* Ga4NAs2Sb (I-42m): r2SCAN mean atomic volume 20 Å³/atom
* (10-10)-oriented Pd2AuCuSn4 surface (P-3m1), film thickness 10.7 Å: HSEsol work function Φ 4.4 eV
* RhAg3Zn4 (P4/mmm), neutral antisite Zn on the Rh sublattice (Zn_Rh), 32-atom simulation cell: PBEsol near-Fermi-level density of states (DOS, window half-width ≈ 0.4 eV) 0.276 states/eV per atom
* RhAl6Ge2 (P-62m), (10-10) surface, 11.6 Å film: r²SCAN+SOC near-Fermi-level density of states (DOS, window half-width ≈ 0.2 eV) 0.284 states/eV per atom
* La2Ni2O5 (C2/c): N12 near-Fermi-level density of states (DOS, window half-width ≈ 0.4 eV) 0.220 states/eV per atom, spin polarization near the Fermi level -41.33 %, largest atomic spin magnetic moment 1.164 Bohr magnetons
* Au4InGa2, (10-11) thin film, roughly 11 angstroms thick, using the ordered phase's crystallographic axes, outermost gallium atoms replaced by silicon: PBEsol average nearest-neighbor distance 2.565 Å, vertical distance between the top and bottom atoms 8.949 Å, nearest-neighbor distance between a substituted site and the rest of the film 2.424 Å
* In5AlAs6 (R3), neutral Cu interstitial, 24-atom cell: r2SCAN maximum host-atom displacement Δr_max 0.196 Å
* Ga2S2Te (I41md): optB88-vdW calculated largest gap near E_F 2.024 eV, calculated ε(lowest unoccupied) − ε(highest occupied) 2.024 eV
* InGeS3, neutral Ge-on-S antisite (site 3 of 3) in a sheet, 30-atom cell: PBEsol (remark: doubtful) electron affinity 4.7 eV
* AgNbSeS2 (Cmc21): r2SCAN calculated band gap 0.0 eV
* BiSbSe2Te (R3m), nanosheet, 1-layer: PET-OMAD-S+D3(BJ) (machine-learned potential) enthalpy of formation -0.1 eV atom⁻¹
* La3Ni2Ge2 (Immm), (100) surface, 6.4 Å film: PBEsol surface energy 1.2 J/m^2
* MgCdTe2 (Pmn21), neutral missing Cd atom (v_Cd), vs. pure elements, 32 atoms/cell: r²SCAN+D4 (remark: doubtful: it includes the strain energy of another functional's geometry) energy of formation 3.4 eV
* Cd7Se3Te4 (P1): HSE06 calculated largest gap near E_F 1.314 eV, calculated ε(lowest unoccupied) − ε(highest occupied) 1.314 eV
* AgAuSn8 (C222): r2SCAN mean nearest-neighbour (NN) distance of silver for a coordination number of 8 2.911 Å
* Ta2NbWC4 (P4mm): PBEsol lowest Γ-point phonon frequency excluding acoustic modes (imaginary reported as negative) 104.4 cm⁻¹
* Ti2Ru5Al3 (P2/m), (110) surface, 11.1 Å film: r2SCAN near-Fermi-level density of states (DOS, window half-width ≈ 0.2 eV) 0.531 states/eV per atom
* BaRu2AsP (I4mm), Ge replacing As (Ge_As), substituted fraction x = 1/5: r²SCAN+rVV10 energy of substitution 0.7 eV
* antiperovskite Ni3ZnC, Al replacing Zn (Al_Zn), substituted fraction x = 1/8: PBEsol near-Fermi-level density of states (DOS, window half-width ≈ 0.4 eV) 0.673 states/eV per atom
* CuBSe2 (C2/m), As replacing Se (As_Se) (4-fold site), substituted fraction x = 1/16: r2SCAN near-Fermi-level density of states (DOS, window half-width ≈ 0.4 eV) 0.211 states/eV per atom
* CaMgCu (P4/nmm), (100) surface, 16.9 Å film: r²SCAN+D3(BJ) near-Fermi-level density of states (DOS, window half-width ≈ 0.2 eV) 0.650 states/eV per atom
* Pb6S5Se (Pmmm): HSE06 calculated largest gap near E_F 0.848 eV, calculated ε(lowest unoccupied) − ε(highest occupied) 0.848 eV
* AlB2N3, nanosheet: HSE06 electron affinity 1.3 eV
* ZrTi2AgN (P4/mmm): r²SCAN+SOC enthalpy of formation -0.8 eV atom⁻¹
* CdSiP2 (I-42d), Ge substituting for Si, 1 in 8: LDA (remark: doubtful: it includes the strain energy of another functional's geometry) energy of substitution 0.5 eV
* Ni2Zn3Ge (Fd-3m), Pt replacing Ni (Pt_Ni), substituted fraction x = 1/8: LDA (remark: doubtful: it includes the strain energy of another functional's geometry) energy of substitution 0.1 eV
* La2AgIn3 (P3m1): rev-vdW-DF2 near-Fermi-level density of states (DOS, window half-width ≈ 0.4 eV) 0.433 states/eV per atom
* Mn3Sn2S2 (R-3m), neutral missing Sn atom (v_Sn) (6-fold site), 28-atom simulation cell: HSE06 (remark: doubtful: the moment doesn't fit the electron count, so bands are partly filled on this k-mesh) calculated ε(lowest unoccupied) − ε(highest occupied) 0.000 eV, net spin magnetization integrated over the cell 38.25 Bohr magnetons, largest atomic spin magnetic moment 3.370 Bohr magnetons
* Ca4Al3Si (Pmm2), neutral missing Ca atom (v_Ca) (next to 3 Al and 4 Si), vs. pure elements, 32 atoms/cell: r2SCAN energy of formation 2.7 eV
* MgCdS2 (P-4m2): RPA@r²SCAN E_mix (ref. CdS and MgS, both F-43m) 5.192 meV atom⁻¹
* cesium calcium bromide (CsCaBr3) (Cmcm): HSE06 calculated largest gap near E_F 5.561 eV, calculated ε(lowest unoccupied) − ε(highest occupied) 5.561 eV
* La3Te4 (I-43d), Br replacing Te (Br_Te), substituted fraction x = 1/16: optPBE-vdW near-Fermi-level density of states (DOS, window half-width ≈ 0.4 eV) 0.882 states/eV per atom